Crystal  Space group  Functional  Average volume per atom [A^3/atom]
Ba2MgAlN3 (barium magnesium aluminum nitride)  C2/c  DFT-r2SCAN  19
GeSi2O2  P42/mcm  DFT-r2SCAN  18
RbV2F6  Imma  DFT-r2SCAN  16
Mg2MnRuN4  P21/m  DFT-r2SCAN  9